Calculations on the (100) surface of BaRh2GeP in I4mm (4.0 Å film) with GGA-PBEsol yield a specific surface energy of 1.31 J/m2.
With r2SCAN+SOC, we obtain for MgAu5Al in P4/mmm, #123 an average DOS within approximately ±0.4 eV of the Fermi level of 0.274 states/eV per atom.